Simulation summary

Formula & Symmetry & System & Theory & Result \\
\hline
PtSn$_4$S$_2$Se$_8$ & #156 & Sn$_{\mathrm{S}}^{×}$ defect (next to 3 Pt), 45-site supercell & HSE06 hybrid DFT & theoretical occupied-unoccupied gap 0.000 eV \\
HfSe$_5$ & #63 & - & HSE06+D3(BJ) & theoretical occupied-unoccupied gap 0.030 eV \\
GaIn$_5$As$_3$Sb$_3$ & #8 & Ga$_{\mathrm{i}}^{×}$ defect, 36-site supercell & r2SCAN meta-GGA & theoretical occupied-unoccupied gap 0.000 eV \\
stannite copper zinc tin selenide & - & - & HSE06 hybrid DFT & theoretical occupied-unoccupied gap 0.638 eV \\
potassium tetrafluoroargentate & #140 & - & DFT (PBEsol) & theoretical occupied-unoccupied gap 1.865 eV \\
HgI$_2$Cl & #1 & Te$_{\mathrm{I}}$ defect (site 3 of 4), 1/16 substitution & rVV10 & theoretical occupied-unoccupied gap 0.414 eV \\
AlIn$_3$AsSb$_3$ & #5 & Al$_{\mathrm{As}}^{×}$ defect, 48-site supercell & DFT (PBEsol) & theoretical occupied-unoccupied gap 0.000 eV \\
vanadia & #14 & N$_{\mathrm{O}}$ defect (site 3 of 3), 5% N doping & r²SCAN0 & theoretical occupied-unoccupied gap 3.460 eV; total magnetic moment per cell 1 μB; largest atomic spin magnetic moment 0.693 μB \\
Mo3SnS5Se3 & P3m1 & neutral Sn-on-S antisite (site 1 of 5), 36-atom cell & HSE12s & theoretical occupied-unoccupied gap 0.000 eV \\
Mo$_3$Ni$_2$O$_8$ & #186 & V$_{\mathrm{O}}^{×}$ defect (next to 3 Mo), 26-site supercell & SOGGA11 & theoretical occupied-unoccupied gap 0.000 eV \\
Cu2HgSnS4 & Pmn21 & - & DFT (PBEsol) & theoretical occupied-unoccupied gap 0.000 eV \\
ZnLi$_4$N$_2$ & #166 & V$_{\mathrm{N}}^{×}$ defect, 28-site supercell & DD-PBE0 & theoretical occupied-unoccupied gap 0.000 eV \\
ZnCaSb$_2$ & #12 & - & HSE06 hybrid DFT & theoretical occupied-unoccupied gap 0.000 eV \\
Cu$_2$BeCl$_4$ & #121 & Cu$_{\mathrm{i}}^{×}$ defect, 35-site supercell & evGW@r²SCAN & theoretical occupied-unoccupied gap 2.147 eV \\
Pb$_7$SSe$_4$Te$_2$ & #42 & Na$_{\mathrm{Pb}}$ defect (site 3 of 7), 1/14 substitution & DFT (PBEsol) & theoretical occupied-unoccupied gap 0.000 eV \\
Sn$_3$GeSi & #8 & - & vdW-DF2 & theoretical occupied-unoccupied gap 0.000 eV \\